Simulation summary

With HSE06, we obtain for Mg4Zn2Ni3O9 (space group Fm-3m) a calculated band-gap energy of 4.41 eV.
With r2SCAN, we obtain for Y3Zr2Sn2Sb (space group P4/nmm) (remark: the magnetic order is undecided) a total magnetic moment per atom of 0.00 μB per atom.